Computed values

hexagonal Al3NiY3Si2 (P-62m) | DFT-r2SCAN | interband ε_2 averaged over 800–2500 nm: 17
monoclinic HgSr4I8 (Cm) | r2SCAN+rVV10 | 5d-projected electron count per Hg site in the occupied bands: 10 | Hg 5d-band center vs. VBM (occupied states): -3.70 eV | 5p-projected electron count per I site in the occupied bands: 5.7 | I 5p-band center vs. VBM (occupied states): -1.51 eV